Crystal & Symmetry & Theory & E_f [eV per atom] & experiment \\
\hline
zinc arsenide (Zn3As2) & No. 137 & r2SCAN+D3 & -0.2 & formation enthalpy -136 kJ/mol \\
CaV2O6 & C2/m & r2SCAN+D3 & -2.8 & formation enthalpy -2329.3 kJ/mol (single crystal, 298 K) \\